Calculated properties

A (110) thin film of nickel (Ni) (about 9 Å thick, with Co for the outermost Ni) was studied in GGA-PBE, where its mean nearest-neighbour distance equals 2.409 Å, its thickness d from the bottommost to the topmost atom equals 7.256 Å and its distance from a substituted site to the nearest host atom in the film equals 2.394 Å.